Computed values

Calculations on an O atom (bonded to 2 Ga and 2 Zn; 3.72 Å from the defect) at an O vacancy (charge 0; the missing O was bonded to 2 In, 1 Ga and 1 Zn; nearest metals Ga at 1.5 Å, Zn at 2.2 Å, In at 2.3 Å, In at 2.8 Å and Ga at 3.3 Å) in a-InGaZnO₄ (cooling rate 270 K/ps) with LAK on r²SCAN geometries (remark: such values missed their lab check; a learned potential made the glass) yield a quadrupole coupling C_Q of ¹⁷O of 2.45 MHz.